Formula & Space group & Theory & Result \\
\hline
Nb$_2$Rh$_3$Zn & P4/mmm & DFT-r2SCAN & average Bader volume of Nb 13.3 Å3; average Bader volume of Rh 17.3 Å3; average Bader volume of Zn 10.8 Å3 \\
YFeCoP2 & I-4m2 & DFT-r2SCAN & average Bader volume of Y 13.8 Å3; average Bader volume of Fe 11.1 Å3; average Bader volume of Co 11.5 Å3; average Bader volume of P 16.6 Å3 \\
manganese(IV) carbonate (Mn(CO$_3$)$_2$) & P2$_1$/c & r2SCAN+U & average Bader volume of Mn 6.7 Å3; average Bader volume of C 2.9 Å3; average Bader volume of O 13.0 Å3 \\
Ca$_2$Pd$_3$CuSi$_4$ & P-4m2 & DFT-r2SCAN & average Bader volume of Ca 13.1 Å3; average Bader volume of Pd 21.7 Å3; average Bader volume of Cu 15.1 Å3; average Bader volume of Si 16.3 Å3 \\
RbCa$_2$PuCl$_8$ & P2/m & r2SCAN+U & average Bader volume of Rb 26.8 Å3; average Bader volume of Ca 13.9 Å3; average Bader volume of Pu 20.8 Å3; average Bader volume of Cl 36.0 Å3 \\
Pd$_5$AuAl & P4/mmm & DFT-r2SCAN & average Bader volume of Pd 17.5 Å3; average Bader volume of Au 17.8 Å3; average Bader volume of Al 5.3 Å3 \\
Hg$_3$HfO$_2$F$_6$ & R-3m & r2SCAN+rVV10 & average Bader volume of Hg 19.3 Å3; average Bader volume of Hf 9.5 Å3; average Bader volume of O 13.9 Å3; average Bader volume of F 13.6 Å3 \\
C10H19NO & P21 & r2SCAN+rVV10 & average Bader volume of C 8.0 Å3; average Bader volume of H 6.4 Å3; average Bader volume of O 15.9 Å3; average Bader volume of N 12.3 Å3 \\
Cs3Er3US8 & R-3m & r2SCAN+rVV10 & average Bader volume of Cs 36.1 Å3; average Bader volume of Er 14.9 Å3; average Bader volume of U 19.5 Å3; average Bader volume of S 32.3 Å3 \\
Rb$_2$NaHoF$_6$ & Fm-3m & DFT-r2SCAN & average Bader volume of Rb 25.6 Å3; average Bader volume of Na 7.7 Å3; average Bader volume of Ho 12.5 Å3; average Bader volume of F 16.5 Å3 \\
Ti5Co6Ni & Immm & DFT-r2SCAN & average Bader volume of Ti 9.6 Å3; average Bader volume of Co 15.4 Å3; average Bader volume of Ni 13.3 Å3 \\
C$_{17}$H$_{18}$ClNO & P-1 & r2SCAN+rVV10 & average Bader volume of C 9.5 Å3; average Bader volume of H 6.8 Å3; average Bader volume of O 18.5 Å3; average Bader volume of N 11.0 Å3; average Bader volume of Cl 30.7 Å3 \\
UNi2 & P63/mmc & DFT-r2SCAN & average Bader volume of U 18.5 Å3; average Bader volume of Ni 12.1 Å3 \\
Heusler Co$_2$TaGa & - & DFT-r2SCAN & average Bader volume of Co 12.8 Å3; average Bader volume of Ta 13.4 Å3; average Bader volume of Ga 12.6 Å3 \\
C14H14B2N2O12Pt & P-1 & r2SCAN+rVV10 & average Bader volume of N 13.1 Å3; average Bader volume of H 4.0 Å3; average Bader volume of Pt 19.7 Å3; average Bader volume of B 1.9 Å3; average Bader volume of C 8.8 Å3; average Bader volume of O 16.4 Å3 \\
Zn$_7$Ga$_5$ & C2/m & DFT-r2SCAN & average Bader volume of Zn 15.1 Å3; average Bader volume of Ga 17.0 Å3 \\